| formula | system | method | separation between the oxygen atom and each of its 2 nearest gallium atoms [angstrom] | radial force constant k_r between O and each of its 2 nearest Ga neighbours [eV/Å²] | d(O–Ga) for the 3rd nearest Ga atom [angstrom] | k_stretch(O–Ga) for the 3rd nearest Ga [eV/Å²] |
|---|---|---|---|---|---|---|
| β-Ga₂O₃ | 3-fold O site next to two tetrahedrally coordinated Ga atoms | HSE06 | 1.84 | 12.7 | 1.94 | 5.4 |